DFT results

transformation of CH3C(O)OOH plus SiH2F(GeH3) into CH3COOH plus SiH2F(OGeH3) under aqueous conditions, 1 M undissociated species in pure water, implicit solvent only
functional: LC-ωPBE-D3(BJ)/SMD//B3LYP-D4
remark: checked against only a few measurements
Gibbs free energy change for the reaction at 25 °C: -462.1 kJ mol⁻¹

the aqueous oxidation of the Si-Si bond of SiF2-Si on an edge of a ten-atom cage cut from silicon and capped with H, as on a (100) face (a cluster model of silicon) by HO2⁻, 3 further explicit waters, etchant at 1 mol/L, multistep oxidation
functional: r2SCAN-D4/SMD//B3LYP-D4
remark: this method missed its lab check; rough, as its top isn't a saddle
largest free energy barrier at 25 °C measured from the reactants or any preceding minimum: 26.1 kJ mol⁻¹
log₁₀(k_TST/s⁻¹) per bond (25 °C, [etchant] = 1 M): 8.2

gas-phase reaction Pb(NMe2) → Pb + NMe2
functional: a collision-limit estimate on PBE0-D3(BJ)
remark: not checked against measurements; spin-orbit coupling is treated only roughly
upper bound on log10(k∞/s⁻¹) at 200 °C: 1.2
upper bound on log10(k∞/s⁻¹) at 300 °C: 3.7
upper bound on log10(k∞/s⁻¹) at 400 °C: 5.5

amorphous phase of MgSiO3, reaction Si-O + H2O → Si-OH + H-O of one molecule with one Si-O bond, at one 1.55 Å bond between the attacked Si (bonded to 4 O) and the leaving O (bonded to 1 Si and 1 Mg, bond angle 151°), selected for its low transition state
functional: PBE0-D3(BJ) on r2SCAN+rVV10 geometries
remark: not checked against measurements; a learned potential made the glass; other bonds change too; the search is unsure in glasses with a metal
energy of the unreacted molecule adjacent to the bond vs. the isolated molecule and guest-free glass: -0.50 eV

Ge–O bond cleavage by aqueous F⁻ in Ge(OH)3-OSi(OH)3 (a cluster model of SiGe oxide), 3 additional explicit H₂O, etchant at 1 mol L⁻¹, associative reaction path
functional: LC-ωPBE-D3(BJ)/SMD//B3LYP-D4
remark: this method missed its lab check; the change with temperature is unreliable
log₁₀(k_TST/s⁻¹) per bond (80 °C, [etchant] = 1 M): 2.0

ZnGaInO4 in P2/m, fluorine–fluorine defect pair (F_i–F_i), Ga and Zn ordered in rows, charge -1, spin 1/2, about Cs symmetry, nucleus: O with 2 Zn at 1.91 to 2.04 Å and 2 Ga at 1.93 to 2.05 Å, 2.44 Å from the atom with the most spin, mean of 2 alike
functional: HSE06 hybrid DFT
remark: this charge is never the stable one
net p-electron spin within the atom's projector augmented-wave sphere: 0.043 electrons

monoclinic HfO2, hydrogen–carbon defect pair (H_i–C_O), charge +1, on the O site with 3 Hf at 2.04 to 2.14 Å, atom: Hf with 6 O at 2.07 to 2.21 Å and 1 C at 2.18 Å, 2.2 Å from the defect
functional: PBEsol ΔSCF on r2SCAN geometries
remark: such values missed their lab check, which had only other elements; the frozen core may make Hf's shifts 10 to 20% too large
Hf 4f core-level shift (CLS) referenced to the ideal bulk crystal: -0.35 eV

*SiHBr → *SiH + *Br on NbSi2(10-12) (Si-terminated)
functional: harmonic transition-state theory on rev-vdW-DF2
remark: this method missed its lab check on barriers; an earlier saddle may be higher
log10 of the forward rate constant in s⁻¹ at 200 °C: 8.1
log10 of the forward rate constant in s⁻¹ at 300 °C: 8.9
log10 of the forward rate constant in s⁻¹ at 400 °C: 9.5
common logarithm of the rate constant of the back reaction in s⁻¹ per site, at 300 °C and unit coverages: 3.8